Computed values

DFT-PBEsol run on rhombohedral CdSnO₃, (10-10)-plane biaxial strain: +1% finished: E_strained − E_unstrained = 1.435 meV atom⁻¹, ⟨σ_∥⟩ (tension positive) = 1.968 GPa
DFT-PBEsol run on In₂PAs (space group R-3m, #166) finished: C13 = 62.46 GPa, C33 = 107.3 GPa, C44 = 45.64 GPa, intraband plasma frequency ω_p (isotropic average) = 6.708 eV, ħω_p,ab = 6.657 eV, c-axis Drude plasma frequency = 6.810 eV
DFT-PBEsol run on ErYZnCd (space group F-43m) finished: net magnetization = 0.62 μB/atom
DFT (LDA) run on MgHgSe₂ (space group R3m, #160) finished: heat of formation = -0.75 eV/atom
PBE+D3(BJ) run on W₃MoS₈ (space group Imm2, #44), under uniaxial strain of -1% in the [100] direction finished: V/N = 17.3 A^3/atom
Stillinger-Weber (force field) run on Cd₅Zn₃S₇Se (space group R3m, #160) finished: lowest zone-center optical phonon frequency (negative if imaginary) = 32.03 cm⁻¹
optB88-vdW run on NbSnS₄ (space group P2/m, #10), under uniaxial strain of -1.5% in the [010] direction finished: theoretical band-gap energy = 0.00 eV
DFT-PBE run on GaAlBP3 (space group C2221) finished: directionally averaged hole effective mass (harmonic mean) = 0.313 m_0
DFT-r2SCAN run on Mg3Zn2Cd3S8 (space group Pm) finished: directionally averaged hole effective mass (harmonic mean) = 0.586 m_0
DFT-PBE run on MnWSb2 (space group P-3m1), on the lattice of VWSb2 finished: net magnetization = 0.41 μB/atom
DFT-PBEsol run on CoPt₃Ni₂ (space group P2/m, #10) finished: average Co-site bond length (12 nearest neighbors) = 2.625 Å
HSE06@PBE run on Tl2ZnZrS4 (space group C2/m), +3% biaxial strain in the (001) plane, other dimensions held finished: theoretical band-gap energy = 1.73 eV
DFT (LDA) run on GaInY2N4 (space group P4/mmm) (remark: doubtful) finished: electronic density of states near the Fermi level (within about 0.2 eV) = 0.082 states/eV per atom
B3LYP+D3(BJ) run on HfSiO₄ (space group P2₁, #4), (001)-plane biaxial strain: -3%, cell clamped out of plane finished: theoretical smallest direct gap = 6.612 eV
vdW-DF-cx run on B1 LaP (remark: doubtful) finished: electronic density of states near the Fermi level (within about 0.2 eV) = 0.087 states/eV per atom
SevenNet-0 (machine-learned potential) run on MgZn₅Sb₄ (space group P-42m, #111), under 1.5 GPa pressure finished: V/N = 25.7 A^3/atom